According to RPBE on rescaled r²SCAN geometries, an additional F atom in a-Ta<sub>50</sub>Si<sub>20</sub>N<sub>30</sub> (in one cell, at the highest saddle of the easiest endless path, with nearby atoms Ta 2.02, Si 2.27, Ta 2.36, Ta 2.50 Å away, without zero-point energy) (remark: not checked against measurements; the glass itself settled at a site, which makes this unsure; for H in metallic glasses such barriers are mostly above the measured ones; a learned potential made the glass) has a diffusion energy barrier of 2.72 eV. At the r²SCAN+rVV10 level, a surface O atom (bonded to Si, and to Si of the adsorbate; 0.4 Å below the adsorbate-free surface's top heavy atom) beside the adsorbed product of the step O-SiMe(OMe)2* + H2O → O-SiMe(OH)(OMe)* + MeOH (earlier: SiMe(OMe)3 binds at O-H and loses OMe as MeOH) on am-SiO<sub>2</sub> with a surface OH concentration of 4.1 per nm² (areal coverage of 0.69 per square nanometer) (remark: one small patch, and a learned potential made the glass; the surface is metastable, as it has a lower form; the product may have lower forms) shows a bond length d(O-Si) of 1.61 Å and a surface–adsorbate O–Si bond length of 1.64 Å. At the rev-vdW-DF2 level, the band of the Si-O stretch of OH bonded to Si (2 modes per cell) at the reacting site before the step O-H* + SiMe3(NMe2) → O-SiMe3* + HNMe2 on β-Si<sub>3</sub>N<sub>4</sub>(0001) (OH: 6.0 nm⁻², NH: 6.0 nm⁻²) (1.5 nm² supercell) shows a mean bond distance of the stretching bonds of 1.645 Å. According to LDA on r²SCAN+rVV10 geometries, the short-circuited Rh/o-Hf<sub>0.5</sub>Zr<sub>0.5</sub>O<sub>2</sub>/Rh heterostructure (polar Pca2_1 phase, all layers (111)-oriented) (6 cation planes thick, ordered alloy, fcc Rh strained to fit the film, abrupt single-domain model, polarization counted from cubic fluorite, with 1/2 N added for each outermost cation at its top interface, polarized toward the top interface) (remark: not checked against measurements) has an out-of-plane electric field E<sub>film</sub> (negative if opposed to the polarization P) of 1.5 MV/cm.